Simulation summary

Within BLYP, a neutral Sc-site vacancy (V_Sc) (6-fold site) in Y2Sc2AlPN4 (Imm2) (30-atom supercell) (remark: doubtful) is found to have a net μ_spin per cell of 1 μB and a maximum local spin moment of 0.301 μB.
H on the O site (H_O) (site 2 of 3) in MoO3-II (1/24 substitution) was studied in rVV10 (remark: doubtful: the moment doesn't fit the electron count, so bands are partly filled on this k-mesh), where its net μ_spin per cell equals 0.556 μB and its maximum local spin moment equals 0.064 μB.